With MS-B86bl, we obtain for a (1 0 0)-oriented tetragonal NiPtCoFe surface (space group I-4m2, #119) (3.7 Å thick) a net moment of 1.65 μB/atom.

Calculations on a (0 0 1)-oriented orthorhombic Co3Si surface (space group Cmcm, #63) (5.5 Å thick) with HSE06 (remark: doubtful: the cells may be in different spin or electronic states, so their differences needn't come from the stated change) yield a net moment of 1.23 μB/atom.

Calculations on a (1 0 0)-oriented tetragonal Ni2Pt4CoFe surface (space group I4/mmm, #139) (3.8 Å thick) with HSE06 (remark: doubtful: the cells may be in different spin or electronic states, so their differences needn't come from the stated change) yield a net moment of 1.19 μB/atom.

Calculations on a (10-11)-oriented film of iron monostannide (FeSn) (~8 Å thick, outermost Sn replaced by In) with PBEsol yield a net moment of 1.03 μB/atom.

With PBEsol, we obtain for tetragonal CuAu2Ti (space group P4/mmm, #123) a net moment of 0.15 μB/atom.

With r2SCAN, we obtain for the (100) surface of MnFe7 (space group I4/mmm) (9.9 Å film) a net moment of 2.85 μB/atom.

With r2SCAN, we obtain for a (001) film of Fe2Pd6Ag (about 8 Å thick (on the ordered crystal's own axes), with Co for the outermost Fe) a net moment of 0.69 μB/atom.

With PBEsol, we obtain for a (11-20)-oriented trigonal NiCo2Fe3 surface (space group P3m1, #156) (7.3 Å thick) (remark: not the ground state) a net moment of 1.97 μB/atom.

Calculations on a (11-20)-oriented rhombohedral HgMnRb2Cl6 surface (space group R-3, #148) (10.9 Å thick) with PBEsol (remark: not the ground state) yield a net moment of 0.50 μB/atom.

With PBEsol, we obtain for the (11-20) surface of IrCo4Ag3 (space group P3m1) (4.0 Å film) a net moment of 0.97 μB/atom.

With HSE06, we obtain for a (001)-oriented film of RuMgO4 (~10 Å thick, indexed on the ordered crystal's axes, outermost O replaced by Se) a net moment of 0.17 μB/atom.

Calculations on the (010) surface of Gd2Si2O7 (space group P21/c) (16.5 Å film) with HSE06 yield a net moment of 1.27 μB/atom.

Calculations on a (1 0 0)-oriented tetragonal Ni2TmP2 surface (space group I4/mmm, #139) (3.8 Å thick) with PBEsol+U yield a net moment of 0.20 μB/atom.

Measurements on Fe1.5Ge (alloy, Ni2In type, P63/mmc) find a saturation moment per atom of 0.84 μB. With PBEsol, we obtain for rhombohedral Fe3Ge2 (space group R-3m, #166) a net moment of 0.97 μB/atom.

With LDA, we obtain for a (1 1 0)-oriented cubic CoRhMnTi surface (space group F-43m, #216) (8.4 Å thick) a net moment of 1.04 μB/atom.

Calculations on orthorhombic Zn6RuFe (space group Cmcm, #63) with GAM (remark: not the ground state) yield a net moment of 0.27 μB/atom.